DFT results

At the HSE06@PBE level, SnSi5C6 (space group No. 156) (under 3 GPa) shows a computed lowest direct band-gap energy E_dir of 3.345 eV.
According to r²SCAN, altaite (PbTe) has a computed lowest direct band-gap energy E_dir of 1.036 eV. As measured, PbTe (Fm-3m) has a smallest direct gap of 0.32 eV (rocksalt, 300 K, direct).